Computed values

| crystal | symmetry | functional | result |
|---|---|---|---|
| cubic Fe$_{3}$Si | Pm-3m, no. 221 | r2SCAN with the RPA's correction | mean energy of a set of vacancies with the RPA's correction 1.72 eV |
| Zn4TiW3O12 | Cm | r²SCAN | magnetic moment 0.00 μB/atom |
| Cu2CdGe3S8 | P-4 | HSE06 | calculated least direct gap 2.28 eV; calculated band gap with spin-orbit coupling 2.27 eV |
| HgF2·H2O | P21/c | r²SCAN | volume 11.0 Å³/atom |
| orthorhombic CsCuHfTe$_{3}$ | Cmcm, no. 63 | r2SCAN+rVV10 | volume 31.6 Å³/atom |
| cubic Ni$_{4}$N | - | r²SCAN | volume 10.1 Å³/atom |
| monoclinic VP$_{2}$O$_{6}$ | C2/c, no. 15 | r²SCAN | magnetic moment 0.00 μB/atom |
| rhombohedral LaGaTe$_{2}$ | R-3m, no. 166 | r²SCAN | bulk modulus 30 GPa |